Calculations on HfZr₂Pd₃ [P4mm] with DFT-r2SCAN yield an incompressibility of 143 GPa.

Calculations on ordered In₀.₅Ga₀.₅As [I4̄2d] with r2SCAN+rVV10 yield a magnetization M of 0.00 μ_B/atom.

With r2SCAN+U, we obtain for BiCoGeO5 [Pbam] a G-modulus of 86 GPa and a Young's modulus of 222 GPa.

With DFT-HSE06, we obtain for Mg₂CdS₃ [Cmc2₁] a V/N of 23.6 Å3/atom.

With the study of doping limits (r2SCAN, against HSE06's band edges), we obtain for CuScSi₂O₆ [C2/c] a CBM energy minus n-type Fermi-level pinning energy of 3.52 eV.

Calculations on RbInAs [P2₁/c] with r2SCAN+rVV10 yield a ρ of 4.68 g/cm^3, an energy relative to competing phases of 78 meV atom⁻¹ and a crystal binding energy relative to isolated atoms of 2.66 eV atom⁻¹.

With DFT-r2SCAN, we obtain for the (001) surface of Ru5Os3PdPt [Pm] an adsorption energy of intact H₂ (r²SCAN) of -0.11 eV.

With DFT-r2SCAN, we obtain for a (110) slab of Tl₃TaS₄ [I4̄3m] an E_vac − E_VBM of 5.68 eV.

With DFT-r2SCAN, we obtain for SrHf₂O₅ [Amm2] a V/N of 13.7 Å3/atom.

Calculations on Pd3Ga7 [Im-3m] with DFT-r2SCAN yield a G-modulus of 48 GPa and a Young's modulus of 125 GPa.

With DFT-r2SCAN, we obtain for Zr₆GeSb [P4̄] a G-modulus of 53 GPa and a Young's modulus of 138 GPa.

Calculations on a neutral vacancy on the Si sublattice in Si₃C₃H₄ [Imm2] with DFT-r2SCAN yield a total magnetic moment change ΔM upon vacancy formation of 0.00 Bohr magnetons.